We ran DFT-PBEsol on Nb2InC MAX phase in P63/mmc and found that its formation energy is -0.54 eV per atom.
When V3W4N7 in P3m1 (+0.8% uniaxial strain along [0001]) is calculated with DFT-r2SCAN, the volume is 9.5 Å³ per atom.
When NbVCSi in R3m, rhombohedral (same cell size and shape as TaNbCSi) is calculated with DFT-PBE, the density of states within about 0.2 eV of the Fermi level is 0.894 states/eV per atom and the mean Fermi velocity is 3.386 10⁵ m/s.
We ran DFT-PBEsol on ZrPbO3 in Cmcm, orthorhombic (ε_[100] = +0.8%, uniaxial) and found that its energy relative to the unstrained cell is 0.595 meV/atom and its uniaxial stress, positive in tension is 1.853 GPa.